Calculated properties

Formula	Case	Theory	Remark	Result
interface-adjacent O vacancy in the Al₂O₃/4H-SiC(0001) heterostructure	Al₂O₃/4H-SiC interface #2 (C-face, (0001̄)), 3.1 Å on the amorphous Al₂O₃ side, bonded to 3 Al	HSE06	one site in one model	net spin moment of the cell at charge 0 0.00 μ_B; shortest Al-Al distance across the vacancy in charge state 0 2.76 angstrom
Si vacancy close to the SiO₂/4H-SiC interface, SiO₂ covering both polar faces of the 4H-SiC	0.7 Å into the 4H-SiC from interface 1, the Si face, (0001), of 4H-SiC against SiO2, at a site bonded to 3 C + 1 O	HSE06	one site in one model	net spin moment of the cell at charge -2 2 μ_B; shortest C-C distance across the vacancy in charge state -2 3.27 angstrom; Hirshfeld spin moment of the C atom carrying the most spin, charge state -2 0.50 μ_B
interstitial H near the interface of SiO2 on Si(001) (model 3)	0.5 Å into the amorphous SiO2 from interface 1, bonded to 1 Si at charge +1, bonded to 1 Si at charge -1	HSE06	one site in one model	net spin moment of the cell at charge -1 0.00 μ_B; distance from the H atom to its nearest bonded neighbor, Si, in the -1 charge state 1.488 angstrom; Q(H) from IAO analysis, charge state -1 -0.18 e
near-interface C_O with added H in a-SiO₂/a-InGaZnO₄ (model 2)	in the amorphous SiO₂, 1.7 Å away from interface 1	HSE06	one site in one model	net spin moment of the cell at charge +1 0.00 μ_B
an extra Cu atom in silicon-rich hydrogenated amorphous silicon nitride (SiN:H) with 13% H	charge 0, mean over cells	r²SCAN	the glass is a bond-switching model	M_tot (migration transition state) 1 μ_B; nearest-neighbor distance of Cu at the transition state of migration 2.03 angstrom; transition-state strain energy of the glass matrix for migration 0.32 eV
an O vacancy near the interface of monoclinic HfO2(001) on amorphous SiO2	5.9 Å into the monoclinic HfO2 from interface 1, at a site bonded to 3 Hf	HSE06	one site in one model	net spin moment of the cell at charge -1 1 μ_B; shortest Hf-Hf distance across the vacancy in charge state -1 3.23 angstrom; Hirshfeld spin moment of the Hf atom carrying the most spin, charge state -1 0.38 μ_B
oxygen vacancy with incorporated sulfur near the interface between amorphous Al₂O₃ and the amorphous InGaZnO₄ beneath it	in the amorphous InGaZnO₄, 1.5 Å away from interface 1	HSE06	one site in one model	net spin moment of the cell at charge +1 1 μ_B; distance from the S atom to its nearest bonded neighbor, Ga, in the +1 charge state 2.255 angstrom; Q(S) from IAO analysis, charge state +1 -0.17 e; Hirshfeld spin moment of the O atom carrying the most spin, charge state +1 0.44 μ_B
an O vacancy with added N near the interface of amorphous Al2O3 on amorphous InGa3Zn2O8	0.8 Å into the amorphous InGa3Zn2O8 from interface 2	HSE06	one site in one model	net spin moment of the cell at charge +1 0.00 μ_B; distance from the N atom to its nearest bonded neighbor, O, in the +1 charge state 1.544 angstrom; Q(N) from IAO analysis, charge state +1 -0.58 e
Si interstitial inside the layer of free-standing monolayer 2H-WS₂	-	HSE06	the same atoms are lower as another defect; such sites, shapes and spins missed their lab check	total spin magnetisation (q = +1) 1 μ_B; nearest-neighbour Si–S distance in charge state +1 2.11 angstrom; Bader partial charge on the Si atom, cell charge +1 2.39 e; total spin magnetisation (q = 0) 2 μ_B; nearest-neighbour Si–S distance in charge state 0 2.13 angstrom; Bader partial charge on the Si atom, cell charge 0 2.29 e
interstitial H near the interfaces of the Hf₀.₅Zr₀.₅O₂/SiO₂/Si(001) structure	1.0 Å into the Si from interface 1, the upper (001) face of Si against SiO₂, bonded to 2 Si at charge +1, bonded to 1 Si at charge -1	HSE06	one site in one model	net spin moment of the cell at charge +1 0.00 μ_B; distance from the H atom to its nearest bonded neighbor, Si, in the +1 charge state 1.576 angstrom; Q(H) from IAO analysis, charge state +1 -0.17 e
Ni_Mo point defect in suspended monolayer 2H-MoS₂	-	HSE06	the spin is unsure; may be a broken-symmetry spin state; such sites, shapes and spins missed their lab check	total spin magnetisation (q = 0) 0.0 μ_B
vanadium substitutional V_Hf in free-standing ML 1T-HfS₂	-	HSE06	such sites, shapes and spins missed their lab check	total spin magnetisation (q = +2) 1 μ_B; nearest-neighbour V–S distance in charge state +2 2.18 angstrom; Bader partial charge on the V atom, cell charge +2 1.65 e; nearest-neighbour V–S distance in charge state +1 2.31 angstrom; Bader partial charge on the V atom, cell charge +1 1.53 e; total spin magnetisation (q = 0) 1 μ_B
adsorbed Ti atom on suspended monolayer GeS with the puckered, black-phosphorus-like structure	-	HSE06	the same atoms are lower as another defect; such sites, shapes and spins missed their lab check	total spin magnetisation (q = +2) 2 μ_B; nearest-neighbour Ti–S distance in charge state +2 2.44 angstrom; perpendicular height of the Ti atom above the sheet's outermost atomic plane for q = +2 0.54 angstrom; Bader partial charge on the Ti atom, cell charge +2 1.36 e; total spin magnetisation (q = +1) 1 μ_B; nearest-neighbour Ti–S distance in charge state +1 2.26 angstrom
oxygen vacancy with incorporated fluorine near the interface between amorphous HfO₂ and the amorphous InGaZn₄O₇ beneath it	in the amorphous HfO₂, 0.2 Å away from interface 1	HSE06	one site in one model	net spin moment of the cell at charge +1 0.00 μ_B; distance from the F atom to its nearest bonded neighbor, Hf, in the +1 charge state 2.156 angstrom; Q(F) from IAO analysis, charge state +1 -0.55 e
Ga on N's site in free-standing monolayer h-BN	-	HSE06	such sites, shapes and spins missed their lab check	total spin magnetisation (q = -1) 1 μ_B; nearest-neighbour Ga–B distance in charge state -1 2.07 angstrom; Bader partial charge on the Ga atom, cell charge -1 0.08 e
an In vacancy with added H near the interface of amorphous HfO2 on amorphous In3GaZn2O8	3.2 Å into the amorphous In3GaZn2O8 from interface 1	HSE06	one site in one model	net spin moment of the cell at charge +2 2 μ_B; distance from the H atom to its nearest bonded neighbor, O, in the +2 charge state 0.975 angstrom; Q(H) from IAO analysis, charge state +2 0.38 e; Hirshfeld spin moment of the O atom carrying the most spin, charge state +2 0.95 μ_B